DFT results

Sc2Au6Zn (P42/mnm) / r²SCAN / permittivity at 633 nm (ε1) -11 / permittivity at 633 nm (ε2) 16